Compound  System  Theory  Remark  ν̃_harm [cm⁻¹]
α-cristobalite SiO2(101) with 4.9 single silanols per nm²  band of the Si-O stretch of O bonded to Ru and Si (mixed with the Si-O stretch of OH bonded to Si; one mode per cell) at the reacting site after the step O-Ru(C5H5)* + HCOOH → O-Ru(O2CH)* + CpH (earlier: RuCp2 binds at O-H and loses Cp as CpH), 1.6 nm² cell  GGA-PBEsol  such values missed their lab check in r2SCAN+rVV10; the product may have lower forms  920